Computed values

Within r²SCAN+D3(BJ), CaI2 (calcium iodide) (space group R-3m, No. 166) is found to have a cell volume per atom of 40.8 Å³/atom.
Al3GaN3P (space group Amm2, No. 38) was studied in vdW-DF2, where its cell volume per atom equals 13.6 Å³/atom.